[hybrid DFT (HSE06)] m-hafnium oxide, La at the Hf position complexed with H in an interstitial position, charge -1, spin 1/2, about C1 symmetry, nucleus: Hf with 7 O at 2.05 to 2.26 Å, 3.46 Å from the atom with the most spin (remark: this charge is never the stable one): net spin within the atom's Voronoi cell = 0.016 electrons, d-projected spin magnetization within the atom's PAW sphere = 0.016 electrons